First-principles data

SrSbVO5 (P-1, No. 2), -3% biaxial strain in the (100) plane / HSE06 / lattice constant a 5.918 Å / lattice constant b 6.877 Å / lattice constant c 7.097 Å / density 4.556 g/cm³ / mean distance to the nearest neighbour 1.872 Å / shortest distance from V to its first shell of neighbours 1.656 Å